First-principles data

Crystal, Space group, System, Theory, Remark, Result
Al3Pt12Nb, "P4/mmm, no. 123", "neutral Pt vacancy (site 1 of 5), 32-site supercell, all Δμ = 0 relative to the elemental phases", PET-MAD-S 1.6 (machine-learned potential), -, energy of formation 2.0 eV
Ti2Co2Cu, P4/mbm, "(100) surface, 10.0 Å film", HISS, -, calculated Eg 0.0 eV
ZnHg7Se3Te5, "Cm, no. 8", "neutral Hg vacancy (site 4 of 7), 48-site supercell, all Δμ = 0 relative to the elemental phases", PET-MAD-S 1.6 (machine-learned potential), -, energy of formation 1.5 eV
BiTeO4, "Cc, no. 9", "neutral O vacancy (site 3 of 8), 24-site supercell, all Δμ = 0 relative to the elemental phases", hybrid DFT (HSE06), doubtful: it includes the strain energy of another functional's geometry, energy of formation 2.3 eV
Hf4CN3, "C2/m, no. 12", "neutral N vacancy (site 1 of 4), 48-site supercell, all Δμ = 0 relative to the elemental phases", PET-OMAD-S (machine-learned potential), -, energy of formation 3.5 eV
Cd2MgSeTe2, "C2, no. 5", "S atom occupying a Se lattice site, substituted fraction x = 1/4", WC, -, calculated largest eigenvalue gap in the neighborhood of the Fermi level 0.360 eV; calculated ε(lowest unoccupied) − ε(highest occupied) 0.360 eV
Y2CaAs2, "P4/mbm, no. 127", "(1 0 0) face, thickness t = 3.9 Å", v2-sregTM, -, workfunction 3.3 eV
Sn4SbP2, "R-3m, no. 166", -, hybrid DFT (HSE06), doubtful, density of states within about 0.2 eV of the Fermi energy 0.293 states/eV per atom
Zr3RuRh2, P-3m1, "Hf substituting for Zr (next to 5 Rh and 3 Ru), 1 in 18", DFT (r2SCAN), -, unit-cell parameter a 4.631 Å; lattice constant c 5.659 Å; avg. dopant–NN distance (8 neighbors) 2.811 Å; volumetric strain based on volume per atom -0.132 %
Bi3Ba2Li8Sb, "Pm, no. 6", -, PET-OMAD-S+D3(BJ) (machine-learned potential), -, "modulus of rigidity (Hill average) 23.08 GPa; Young's modulus E in the Hill approximation 55.53 GPa; maximum zone-centre phonon frequency ω_max of the modelled cell 400.2 1/cm; energy of mixing ΔE_mix (reference states: Li4BaBi2 and Li4BaSb2, both in space group R-3m) 0.634 meV/atom; Voigt-Reuss-Hill Poisson ratio ν_VRH 0.203; polycrystalline longitudinal sound velocity 3.352 km/s"
Pd2Mo2VTi, "Imma, no. 74", -, hybrid DFT (HSE06), -, volume 15 Å³/atom
Bi3ScS6, "P21/m, no. 11", "neutral Bi-on-Sc antisite, supercell of 40 atoms", DFT (LDA), -, calculated largest eigenvalue gap in the neighborhood of the Fermi level 0.863 eV; calculated ε(lowest unoccupied) − ε(highest occupied) 0.863 eV